Calculated properties

Task: estimate the B3LYP-D4/C-PCM result for Si-Si back-bond oxidation of corner Si(OH)-Si on an H-saturated Si10 cluster mimicking a (111) silicon face, by ClO⁻ anions in water (3 additional explicit water molecules, 1 M etchant, single-step oxidation) (remark: this method missed its lab check; only the oxidant's O transfer was searched, and its Cl transfer may be much faster).
Answer: Gibbs energy rise at 25 °C (between the two points that set ωB97M-V's barrier) 51.9 kJ/mol

Q: What does PBE0-D3(BJ) on r2SCAN+rVV10 geometries give for the reaction Ge-Ge + HF → Ge-F + H-Ge of one molecule with one Ge-Ge bond in vitreous GeSe (lowest located in a site search for this bond type) (remark: barely checked against measurements; a learned potential made the glass; probably about 0.2 eV too low, to judge by coupled cluster on molecules)?
A: The transition-state energy (relative to the free gas and the empty glass) is 0.64 eV.

Task: estimate the r2SCAN+rVV10//rev-vdW-DF2 result for the splitting of surface-bound SiH₃CH₃ into adsorbed SiH₂CH₃ and one hydrogen adatom on the silicon-terminated (112) face of tetragonal MoSi₂ precovered with 5.6 iodine atoms per square nanometer (supercell area of 1.24 nm²) (remark: not checked against measurements; the surface itself rearranges; the layer rearranges into a higher form than its reference, and a lower one may exist; the search may have missed a lower arrangement of the layer).
Answer: reaction energy (each species adsorbed separately) -0.04 eV

Task: estimate the transition-state theory on HSE06-D3(BJ)//r2SCAN+rVV10 with a ωB97M-V cluster correction result for the etch step (*Ge)(*GeH)2GeH + CF2(g) → (*Ge)(*GeH)GeH-CF2-*GeH (CF2 inserting into the Ge-Ge chain bond) on Ge(110), with one H on each top Ge atom (1.36 nm² cell) (remark: r2SCAN+rVV10 missed its lab check on barriers; a barrierless path may exist).
Answer: log10 of the rate of crossing the barrier in s⁻¹ (from the gas at 1 Torr, per free site, 25 °C) -17.9, log10 of the rate of crossing the barrier in s⁻¹ (from the gas at 1 Torr, per free site, 250 °C) -9.6, log10 of the rate of crossing the barrier in s⁻¹ (from the gas at 1 Torr, per free site, 600 °C) -5.0 and log10 of the rate constant of crossing the barrier in s⁻¹ (from the adsorbed state, 25 °C) -9.6

Q: What does r2SCAN give for a Ga atom (bonded to 4 O at 1.84 to 1.89 Å) in amorphous mixed oxide of indium, gallium and zinc in the atomic proportions 1:4:1 (non-defective cell, melt-quench realization 8) (remark: such values missed their lab check; a learned potential made the glass)?
A: The quadrupole coupling C_Q of ⁷¹Ga is -17.5 MHz and the field-gradient asymmetry η is 0.28.

Q: What does optB88-vdW on rev-vdW-DF2 geometries give for an ordered monolayer of the aminosilane C15H35NSi (O-H* + R-SiMe2(NMe2) → O-SiMe2R* + HNMe2, R = undecyl) on fully OH-capped 4H-SiC(0001) surface, one OH per topmost Si (1-molecule cell, 2.44 molecules/nm²) (remark: not checked against measurements; on the hexagonally stacked one of this polytype's two terraces)?
A: The reaction energy per molecule (from the uncoated surface and the gas, negative if favourable) is -1.30 eV.

Task: estimate the r2SCAN on HSE06 geometries result for a nitrogen-on-oxygen substitution next to an indium-on-hafnium substitution in monoclinic HfO₂ (charge -1, spin 1/2, on the O site with 3 Hf at a mean 2.08 Å, about C1 symmetry, nucleus: O with 4 Hf at 2.13 to 2.25 Å, 2.94 Å from the atom with the most spin) (remark: this charge is never the stable one; in a test radical the isotropic part was over 25% off the all-electron value).
Answer: isotropic ¹⁷O hyperfine coupling a -6.59 MHz and axial ¹⁷O hyperfine coupling b (A∥ = a + 2b) -2.82 MHz

Task: estimate the r2SCAN ΔSCF result for an oxygen vacancy defect next to a germanium-on-yttrium substitution in cubic Y₂O₃ (charge +3, on the Y site with 6 O at 2.25 to 2.33 Å, atom: Y with 5 O at 2.12 to 2.43 Å, 2.5 Å from the defect) (remark: such values missed their lab check, which had only other elements).
Answer: core-level Y 3d binding-energy shift (relative to the same site in the perfect crystal) 1.16 eV, core-level Y 3d binding-energy shift (relative to the mean over Y's sites in the perfect crystal) 1.24 eV, initial-state part of the Y 3d shift (relative to the same site in the perfect crystal) 1.22 eV and final-state (screening) part of the Y 3d shift (relative to the same site in the perfect crystal) -0.06 eV